Calculated properties

[DFT (r2SCAN)] cubic purple plague in Fm3̄m, Ir at the Al position (Ir_Al): Bader charge on Ir = -0.87 e, magnetic moment on the Ir atom = 0 Bohr magnetons, relaxation volume = -0.7 Å³, minimum Ir-Au distance = 2.71 Å, minimum Ir-Al distance = 2.89 Å
[DFT (r2SCAN)] hexagonal vanadium nitride in P6̄m2, Ir diffusing interstitially: net atomic charge of Ir from Bader analysis, lowest-energy state = -0.44 e, Ir magnetic moment in the lowest-energy configuration = 0 Bohr magnetons, defect-induced volume change upon relaxation, lowest-energy state = 25.8 Å³, closest Ir-N contact in the lowest-energy structure = 1.92 Å, closest Ir-V contact in the lowest-energy structure = 2.19 Å